Simulation summary

Ta(NH3)F4 on N-terminated ε-TaN(10-11) by rev-vdW-DF2 → shortest bond from adsorbate Ta to surface N 2.12 Å, shortest bond from adsorbate Ta to surface Ta 2.80 Å, shortest bond from adsorbate F to surface Ta 2.08 Å, longest Ta-F bond length within the adsorbate 2.23 Å, Ta-N bond length within the adsorbate 2.33 Å, longest N-H bond length within the adsorbate 1.03 Å